Calculated properties

With G₀W₀@r²SCAN, we obtain for PbB2Se4 (space group I422) a calculated excess of the least direct gap over the band gap by G0W0, before the exciton of 0.06 eV. With G₀W₀@r²SCAN, we obtain for GaSI (space group Pca21) a calculated excess of the least direct gap over the band gap by G0W0, before the exciton of 0.00 eV.